First-principles data

[r2SCAN+rVV10] unsupported (011) nanosheet comprising 8 cationic layers of orthorhombic Pca21-HfO2, polar axis c, with 1 × (O replaced by N on the positive face and O replaced by F on the negative face) per 37 Å² cell (remark: not checked against measurements): surface excess stress parallel to the cell edge of length 5.22 Å (positive values indicate tension) = -0.43 N/m, surface stress in the in-plane direction orthogonal to the 5.22 Å edge of the surface cell (positive values tensile) = 4.42 N/m, unsigned shear surface stress along the cell's 5.22 Å side = 0.22 N/m